DFT results

Task: estimate the r²SCAN+rVV10 result for Rb4SeS [R-3m].
Answer: E_f -1.2 eV per atom